Calculated properties

Compound  Space group  Functional  Calculated band gap [eV]
Rb3TaTe4  I-43m  LDA  1.29